Simulation summary

We ran AM05 on CrPt$_{2}$Ga (space group No. 123) and found that its electronic DOS in a window of about ±0.4 eV centered on the Fermi energy is 0.413 states/eV per atom and its largest atomic spin magnetic moment is 3.459 Bohr magnetons.

We ran optPBE-vdW on ZnRhF$_{6}$ (space group No. 148) and found that its electronic DOS in a window of about ±0.4 eV centered on the Fermi energy is 0.625 states/eV per atom, its near-E$_{F}$ spin polarization is -55.82 % and its largest atomic spin magnetic moment is 0.651 Bohr magnetons.

When MnFe$_{2}$Ni$_{8}$ (space group No. 12) (+1.2% strain applied along the [100] axis) is calculated with DFT-PBEsol, the electronic DOS in a window of about ±0.4 eV centered on the Fermi energy is 1.121 states/eV per atom, the near-E$_{F}$ spin polarization is -33.22 %, the largest atomic spin magnetic moment is 3.122 Bohr magnetons, the strain energy per atom is 1.189 meV per atom and the longitudinal stress in uniaxial tension (+) or compression (−) is 2.834 GPa.

When Au12Zn3Cu (space group Im-3m) (+2.4% biaxial strain in the (001) plane) is calculated with DFT-PBEsol (remark: doubtful: the k-mesh, or the interpolation on it, may be too coarse), the electronic DOS in a window of about ±0.4 eV centered on the Fermi energy is 0.320 states/eV per atom.